Calculated properties

Compound & Symmetry & Method & Nearest neighbours (Ba–N) [Å] & Nearest neighbours (Ba–Au) [Å] \\
\hline
AuBa2N & R-3m & r²SCAN+rVV10 & 2.76 & 3.36 \\